DFT results

formula  space group  system  functional  remark  substitution energy [eV]
tetragonal SrNbIr  P4/nmm, no. 129  Hf dopant on a Nb site (Hf_Nb), 1 of 8 replaced  PBEsol  -  -0.76
monoclinic Ge₂Sb₄Se₃Te₅  Cm, no. 8  I dopant on a Se site (I_Se) (next to 3 Sb), 1 of 9 replaced  r2SCAN  doubtful: it includes the strain energy of another functional's geometry  0.36
tetragonal IrIn₆  P4/mmm, no. 123  Mg dopant on an In site (Mg_In) (site 1 of 3), 1 of 24 replaced  r2SCAN+SOC  doubtful: it includes the strain energy of another functional's geometry  -0.35
4Hb-TaSe2  P63/mmc  Sb substituting for Se (site 2 of 2), 1 in 32  r2SCAN+D3(BJ)  doubtful: the cells may differ in a second way, such as a distortion that only some of them made, so their differences needn't come from the stated change  2.23
orthorhombic In₅GaP₂Sb₄  Pmm2, no. 25  Cd dopant on an In site (Cd_In) (site 4 of 5), 1 of 10 replaced  r2SCAN  -  0.55
orthorhombic BZO  Imma, no. 74  Sc dopant on a Zr site (Sc_Zr), 1 of 8 replaced  r2SCAN  doubtful  2.72
cubic Mg₈SiGe₃  Pm3̄m, no. 221  P dopant on a Ge site (P_Ge), 1 of 6 replaced  BEEF-vdW  -  -0.36
tetragonal Y₂Pt₉Sb  P4/mmm, no. 123  Sn dopant on a Sb site (Sn_Sb), 1 of 4 replaced  r2SCAN  -  -0.86
SrFeGa4  Pmma  Al substituting for Ga (4-fold site), 1 in 16  r2SCAN  doubtful: a label or description may not fit the structure that was computed  -0.07
CaF2-type platinum dialuminide  -  Ga dopant on a Pt site (Ga_Pt), 1 of 16 replaced  r2SCAN  doubtful  2.24
triclinic Hg₅ZnSeTe₅  P1, no. 1  Bi dopant on a Te site (Bi_Te) (site 4 of 5), 1 of 15 replaced  r2SCAN-L  doubtful: it includes the strain energy of another functional's geometry  1.34
rhombohedral SnSb₂Te₄  R3̄m, no. 166  S dopant on a Te site (S_Te) (3-fold site), 1 of 16 replaced  HSE06  doubtful: it includes the strain energy of another functional's geometry  0.15
C15 NbCr₂  Fd3̄m, no. 227  Pb dopant on a Cr site (Pb_Cr), 1 of 16 replaced  rVV10  doubtful: it includes the strain energy of another functional's geometry  2.27
monoclinic CuIn₂Bi₂  C2/c, no. 15  Cd dopant on an In site (Cd_In), 1 of 12 replaced  PBEsol  -  0.12
monoclinic In₆N₃PAs₂  Cm, no. 8  C dopant on a N site (C_N) (site 2 of 3), 1 of 9 replaced  r2SCAN+D3(BJ)-ATM  doubtful: it includes the strain energy of another functional's geometry  1.83
Sc2NbSi2  P4/mbm  W substituting for Sc, 1 in 12  PBEsol  -  0.80
orthorhombic Ba₅SSe₄  Immm, no. 71  P dopant on a Se site (P_Se) (site 2 of 2), 1 of 20 replaced  PBEsol  -  3.22
L12 Pt₃Ag  Pm3̄m, no. 221  Ti dopant on an Ag site (Ti_Ag), 1 of 8 replaced  AM05  doubtful: it includes the strain energy of another functional's geometry  -3.95
rhombohedral K₂ScTlI₆  R3, no. 146  Te dopant on an I site (Te_I) (site 2 of 2), 1 of 24 replaced  r2SCAN+D3(BJ)-ATM  doubtful: it includes the strain energy of another functional's geometry  2.22
monoclinic lanthanum orthovanadate  P2₁/c, no. 14  Ta dopant on a vanadium site (Ta_V), 1 of 4 replaced  r2SCAN+D3(BJ)-ATM  -  -0.67
orthorhombic Ba₂Ag₄Ga₃Al  C222, no. 21  Cd dopant on an Ag site (Cd_Ag) (site 1 of 3), 1 of 12 replaced  PET-OMat-S (machine-learned potential)  -  -0.08
Ti6Ir7Al16  Fm-3m  Na substituting for Ti, 1 in 6  MS-PBEl  doubtful: it includes the strain energy of another functional's geometry  2.33
germanium monophosphide  -  As dopant on a P site (As_P) in a sheet, 1 of 18 replaced  r2SCAN  -  -0.04
orthorhombic Y₃O₄Cl  Cmcm, no. 63  N dopant on an O site (N_O) (site 1 of 3), 1 of 16 replaced  r2SCAN+D3(BJ)  -  5.71